{"compound": "Al–Y co-doped polar o-phase Hf0.5Zr0.5O2 (Pca2_1) with Al on 6.25% and Y on 6.25% of cation sites, compensated by vacancies on 3.12% of O sites", "system": "stress-free, one quasi-random Hf14Zr14Al2Y2O62 cell", "method": "DFT (r2SCAN)", "mean static permittivity (at fixed strain)": 26.6, "static permittivity along the long axis a (at fixed strain)": 20.8, "static permittivity along b (at fixed strain)": 26.9, "static permittivity along the polar axis c (at fixed strain)": 32.1}
{"compound": "Y/Ta co-doped tetragonal HfO2 (P42/nmc) with 6.25% Y and 6.25% Ta on the cation sites", "system": "stress-free, one quasi-random Hf28Y2Ta2O64 cell", "method": "DFT (LDA)", "remark": "the same calculation in r2SCAN+rVV10 missed its lab check; functionals disagree widely; the atoms moved further after the cell was relaxed, which leaves some stress", "mean static permittivity (at fixed strain)": 84.2, "lowest principal static permittivity (at fixed strain)": 21.6, "middle principal static permittivity (at fixed strain)": 54.9, "highest principal static permittivity (at fixed strain)": 176.1}
{"compound": "tetragonal Y:HfO2 (space group P42/nmc) with 6.25% Y on the cation sublattice, 1.56% compensating vacancies on the O sublattice and sequential dopant filling of adjacent cation layers perpendicular to the polar phase's c axis", "system": "stress-free, Hf30Y2O63 cell", "method": "DFT (r2SCAN)", "remark": "the same calculation in r2SCAN+rVV10 missed its lab check; the tetragonal cell is distorted, and is tetragonal only on average; the cell is held, and may deform if free", "mean static permittivity (at fixed strain)": 53.9, "lowest principal static permittivity (at fixed strain)": 20.3, "middle principal static permittivity (at fixed strain)": 36.0, "highest principal static permittivity (at fixed strain)": 105.3}
{"compound": "P21/c HfO2 with 18.8% of the cations replaced by Yb, charge-balanced by O vacancies at 4.69% site concentration", "system": "stress-free, one quasi-random Hf26Yb6O61 cell", "method": "DFT-PBEsol", "mean static permittivity (at fixed strain)": 17.2, "lowest principal static permittivity (at fixed strain)": 15.2, "middle principal static permittivity (at fixed strain)": 17.6, "highest principal static permittivity (at fixed strain)": 18.7}
{"compound": "anatase-type TiO2 containing 1 oxygen vacancy and 2 Ti-site Ga for every 8 formula units", "system": "lowest arrangement found, stress-free, space group C2/m, the ideal anatase cell's axes a ≤ b, single domain at 0 K and fixed strain", "method": "DFT (LDA)", "remark": "the same calculation in r2SCAN+rVV10 missed its lab check; the anatase cell is probably only metastable", "mean static permittivity": 20.9, "static permittivity along a": 20.6, "static permittivity along b": 24.7, "static permittivity along c": 17.5}
{"compound": "monoclinic (P21/c) ZrO2 with Ca on 3.12% of the cation sites and compensating vacancies on 1.56% of the O sites", "system": "clamped to the polar phase's (001) plane at 0% biaxial strain, in its own lowest orientation, one quasi-random Zr31CaO63 cell", "method": "r2SCAN+rVV10", "remark": "not checked against measurements", "mean static permittivity (at fixed strain)": 19.5, "static permittivity normal to the film (at fixed strain, with its long axis along the film's normal and its twofold axis in the film's plane)": 16.4, "mean optical permittivity": 4.84, "lowest principal static permittivity (at fixed strain)": 16.1, "middle principal static permittivity (at fixed strain)": 21.0, "highest principal static permittivity (at fixed strain)": 21.6}
{"compound": "Gd,Nb-codoped polar orthorhombic ZrO2 (Pca2₁) with 6.25% Gd and 6.25% Nb on the cation sites", "system": "stress-free, one quasi-random Zr28Gd2Nb2O64 cell", "method": "hybrid DFT (HSE06)", "mean static permittivity (at fixed strain)": 26.4, "static permittivity along the long axis a (at fixed strain)": 21.8, "static permittivity along b (at fixed strain)": 28.8, "static permittivity along the polar axis c (at fixed strain)": 28.6}
{"compound": "charge-compensated Al-doped tetragonal Hf0.5Zr0.5O2 (P42/nmc) with Al on 6.25% of cation sites and vacancies on 1.56% of O sites", "system": "clamped to the polar phase's (001) plane at +1% biaxial strain, in its own lowest orientation, one quasi-random Hf15Zr15Al2O63 cell", "method": "DFT (LDA)", "remark": "the same calculation in r2SCAN+rVV10 missed its lab check; the tetragonal cell is distorted, and is tetragonal only on average", "mean static permittivity (at fixed strain)": 26.3, "static permittivity normal to the film (at fixed strain, with its fourfold axis in the film's plane)": 30.4, "lowest principal static permittivity (at fixed strain)": 18.9, "middle principal static permittivity (at fixed strain)": 28.6, "highest principal static permittivity (at fixed strain)": 31.4}
{"compound": "superlattice of alternating rutile TiO2 and HfO2 layers in the (100) orientation", "system": "3 and 1 cation planes in turn, stress-free, space group P2, the ideal rutile cell's axes, single domain at 0 K and fixed strain", "method": "r2SCAN+rVV10 with PBEsol's Born charges and ε∞", "remark": "this method missed its lab check; the cell is polar, so this may be a frozen ferroelectric's response; undoped rutile TiO2 comes out much too soft", "mean static permittivity": 88.9, "static permittivity normal to the layers": 67.0, "static permittivity along a": 67.0, "static permittivity along b": 79.2, "static permittivity along c": 121}
{"compound": "Hf0.5Zr0.5O2:Ti (Pca2₁, Ti on 12.5% of cation sites)", "system": "(001) film at +2% biaxial strain, one quasi-random Hf14Zr14Ti4O64 cell", "method": "DFT (LDA)", "remark": "not checked against measurements", "mean static permittivity (at fixed strain)": 29.8, "static permittivity normal to the film (at fixed strain)": 30.8, "mean optical permittivity": 5.59, "static permittivity along the long axis a (at fixed strain)": 24.1, "static permittivity along b (at fixed strain)": 34.6, "static permittivity along the polar axis c (at fixed strain)": 30.8}
{"compound": "charge-compensated Mg-doped tetragonal HfO2 (P42/nmc) with Mg on 3.12% of cation sites and vacancies on 1.56% of O sites", "system": "clamped to the polar phase's (001) plane at -3% biaxial strain, in its own lowest orientation, one quasi-random Hf31MgO63 cell", "method": "DFT (LDA)", "remark": "the same calculation in r2SCAN+rVV10 missed its lab check; the tetragonal cell is distorted, and is tetragonal only on average", "mean static permittivity (at fixed strain)": 27.2, "static permittivity normal to the film (at fixed strain, with its fourfold axis along the film's normal)": 19.5, "lowest principal static permittivity (at fixed strain)": 19.4, "middle principal static permittivity (at fixed strain)": 25.7, "highest principal static permittivity (at fixed strain)": 36.5}
{"compound": "Sn-substituted perovskite SrTiO3 (4 Sn on Ti sites per 8 formula units)", "system": "one quasi-random cell, stress-free, space group Cc, pseudocubic axes a ≤ b ≤ c, single domain at 0 K and fixed strain", "method": "r2SCAN+rVV10 with PBEsol's Born charges and ε∞", "remark": "this method missed its lab check; a very soft mode makes the permittivity uncertain along one axis; the cell is polar, so this may be a frozen ferroelectric's response; omits the quantum motion that keeps real SrTiO3 non-polar", "mean static permittivity": 69.3, "static permittivity along a": 136, "static permittivity along b": 35.9, "static permittivity along c": 35.9}
{"compound": "ZrO2:Al,V (9.38 and 9.38 cat%, respectively) in the monoclinic P21/c phase", "system": "stress-free, one quasi-random Zr26Al3V3O64 cell", "method": "DFT-PBEsol", "mean static permittivity (at fixed strain)": 22.2, "lowest principal static permittivity (at fixed strain)": 17.6, "middle principal static permittivity (at fixed strain)": 23.6, "highest principal static permittivity (at fixed strain)": 25.6}
{"compound": "(La, Al) co-substituted perovskite CaTiO3 (6 La on Ca sites and 6 Al on Ti sites per 8 formula units)", "system": "one quasi-random cell, stress-free, space group Amm2, pseudocubic axes a ≤ b ≤ c, single domain at 0 K and fixed strain", "method": "DFT-PBEsol", "remark": "the same calculation in r2SCAN+rVV10 missed its lab check; r2SCAN+rVV10 overestimates undoped CaTiO3's permittivity", "mean static permittivity": 35.3, "static permittivity along a": 41.0, "static permittivity along b": 32.4, "static permittivity along c": 32.4}
{"compound": "tetragonal (P42/nmc) Hf0.5Zr0.5O2 with Lu on 6.25% of the cation sites and compensating vacancies on 1.56% of the O sites", "system": "stress-free, one quasi-random Hf15Zr15Lu2O63 cell", "method": "DFT-PBEsol", "remark": "the same calculation in r2SCAN+rVV10 missed its lab check", "mean static permittivity (at fixed strain)": 49.8, "lowest principal static permittivity (at fixed strain)": 21.5, "middle principal static permittivity (at fixed strain)": 58.6, "highest principal static permittivity (at fixed strain)": 69.2}
{"compound": "monoclinic (P21/c) HfO2 with uncompensated vacancies on 3.12% of the O sites", "system": "clamped to the polar phase's (001) plane at +2% biaxial strain, in its own lowest orientation, Hf32O62 cell", "method": "DFT (LDA)", "remark": "not checked against measurements", "mean static permittivity (at fixed strain)": 17.8, "static permittivity normal to the film (at fixed strain, with its long axis in the film's plane and its twofold axis in the film's plane)": 20.6, "mean optical permittivity": 5.55, "lowest principal static permittivity (at fixed strain)": 14.8, "middle principal static permittivity (at fixed strain)": 18.1, "highest principal static permittivity (at fixed strain)": 20.6}